SiSn [R3m] was studied in AM05 (remark: doubtful), where its electronic DOS in a window of about ±0.2 eV centered on the Fermi energy equals 0.121 states/eV per atom.
orthorhombic Ni₂InSb [Pmma] was studied in PBE, where its electronic DOS in a window of about ±0.2 eV centered on the Fermi energy equals 0.467 states/eV per atom.
orthorhombic Ru₃Mo₂NiCu₂ [C222] was studied in WC, where its electronic DOS in a window of about ±0.2 eV centered on the Fermi energy equals 0.983 states/eV per atom.
Within PBE+D3(BJ), rhombohedral NaIn [R3̄m] is found to have an electronic DOS in a window of about ±0.2 eV centered on the Fermi energy of 0.442 states/eV per atom and a Fermi velocity averaged over the Fermi surface of 9.288 10⁵ m/s.
L12 Pt₃Al (fixed Pt₃Ga cell) was studied in RPBE+SOC, where its electronic DOS in a window of about ±0.2 eV centered on the Fermi energy equals 0.671 states/eV per atom and its Fermi velocity averaged over the Fermi surface equals 3.420 10⁵ m/s.
Ag2Pb3 [P-3m1] was studied in PBE+D3(BJ), where its electronic DOS in a window of about ±0.2 eV centered on the Fermi energy equals 0.466 states/eV per atom.
TaMo [Pm-3m] was studied in vdW-DF-cx, where its electronic DOS in a window of about ±0.2 eV centered on the Fermi energy equals 0.577 states/eV per atom and its Fermi velocity averaged over the Fermi surface equals 8.185 10⁵ m/s.
Within RPBE, alpha′-Ag₃In [Pm3̄m] (+1.5% (110) biaxial strain) is found to have an electronic DOS in a window of about ±0.2 eV centered on the Fermi energy of 0.288 states/eV per atom and a Fermi velocity averaged over the Fermi surface of 12.32 10⁵ m/s.
Within PBEsol, Sc2YN3 [P-3m1] (on the lattice of Sc2InN3) is found to have an electronic DOS in a window of about ±0.2 eV centered on the Fermi energy of 0.034 states/eV per atom.
antiperovskite MgCo3C [Pm-3m] was studied in PBEsol, where its electronic DOS in a window of about ±0.2 eV centered on the Fermi energy equals 0.749 states/eV per atom, its spin polarization ratio near the Fermi energy equals -51.32 % and its highest spin magnetic moment among all atomic sites equals 0.365 μ_B.
Within vdW-DF-cx, MoP [P63/mmc] is found to have an electronic DOS in a window of about ±0.2 eV centered on the Fermi energy of 0.979 states/eV per atom and an energy relative to the WC-type phase of 695.6 meV per atom.
Within PBE+rVV10L, TiN [Fm-3m] (on the lattice of HfN) is found to have an electronic DOS in a window of about ±0.2 eV centered on the Fermi energy of 0.565 states/eV per atom and a Fermi velocity averaged over the Fermi surface of 5.621 10⁵ m/s.
rhombohedral AlCu [R3̄m] was studied in LAK, where its electronic DOS in a window of about ±0.2 eV centered on the Fermi energy equals 0.317 states/eV per atom and its Fermi velocity averaged over the Fermi surface equals 8.778 10⁵ m/s.
Within WC, rhombohedral Cu₂F₃ [R3̄c] (fixed Ag₂F₃ cell) is found to have an electronic DOS in a window of about ±0.2 eV centered on the Fermi energy of 1.016 states/eV per atom, a spin polarization ratio near the Fermi energy of -99.60 % and a highest spin magnetic moment among all atomic sites of 0.401 μ_B.
Within PBE, orthorhombic BaSrCu₂O₄ [Amm2] (uniaxial ε_[100] = +1.6%, ε_⊥ = 0) is found to have an electronic DOS in a window of about ±0.2 eV centered on the Fermi energy of 0.185 states/eV per atom, a strain energy of 1.507 meV per atom and a tension-positive uniaxial stress of 2.461 GPa.
Within PBE, TiNbC2 [R-3m] (+5.4% shear strain between [1-100] and [11-20]) is found to have an electronic DOS in a window of about ±0.2 eV centered on the Fermi energy of 0.325 states/eV per atom, a Fermi velocity averaged over the Fermi surface of 5.959 10⁵ m/s, a strain energy of 19.98 meV per atom and a shear stress of 10.96 GPa.
Within r2SCAN, rhombohedral SnHgSeTe [R3m] is found to have an electronic DOS in a window of about ±0.2 eV centered on the Fermi energy of 0.405 states/eV per atom and a Fermi velocity averaged over the Fermi surface of 6.797 10⁵ m/s.
Within PBEsol, trigonal Mo₃CrN₄ [P3̄m1] (-1.6% axial strain in the [11̄00] direction) is found to have an electronic DOS in a window of about ±0.2 eV centered on the Fermi energy of 0.565 states/eV per atom, a strain energy of 3.881 meV per atom and a tension-positive uniaxial stress of -8.537 GPa.
Within PBE, C15 TaV₂ is found to have an electronic DOS in a window of about ±0.2 eV centered on the Fermi energy of 1.348 states/eV per atom.
Hg2BiBr [R3m] was studied in PBE+D3(BJ), where its electronic DOS in a window of about ±0.2 eV centered on the Fermi energy equals 0.182 states/eV per atom and its Fermi velocity averaged over the Fermi surface equals 3.534 10⁵ m/s.
ε-Cu₃Sn [Pmmn] was studied in PBEsol, where its electronic DOS in a window of about ±0.2 eV centered on the Fermi energy equals 0.265 states/eV per atom.
tetragonal Y₂CoNiO₆ [P4mm] was studied in PBEsol, where its electronic DOS in a window of about ±0.2 eV centered on the Fermi energy equals 0.469 states/eV per atom, its spin polarization ratio near the Fermi energy equals -42.27 % and its highest spin magnetic moment among all atomic sites equals 0.288 μ_B.
Within r²SCAN+rVV10, HfScB2 [Pmc21] is found to have an electronic DOS in a window of about ±0.2 eV centered on the Fermi energy of 0.601 states/eV per atom.
Within PBE, orthorhombic RuCuCo [Imm2] is found to have an electronic DOS in a window of about ±0.2 eV centered on the Fermi energy of 1.247 states/eV per atom, a Fermi velocity averaged over the Fermi surface of 2.327 10⁵ m/s, a spin polarization ratio near the Fermi energy of 13.77 % and a highest spin magnetic moment among all atomic sites of 1.027 μ_B.